DFT results

[r2SCAN+rVV10] Ir(001)–MoO3(100) (molybdite structure) interface: interfacial separation = 1.87 Å
[r2SCAN with HSE06 band edges] Fe2B on AlN(0001) (remark: this method failed its lab check): electron injection barrier = 2.67 eV, hole injection barrier = 2.94 eV
[r2SCAN+rVV10 with HSE06 band edges] RhSi(110)/cubic CdS(110) stack (remark: this method failed a lab check: a barrier's change between two metals on one substrate): electron injection barrier = 0.12 eV, hole injection barrier = 1.99 eV
[r²SCAN] largely disordered Al3Pt on amorphous ZrO2 with 4.5 O/nm² between them (remark: a learned potential made the glass; this method failed its lab check): effective gate work function φ_m,eff = 3.489 eV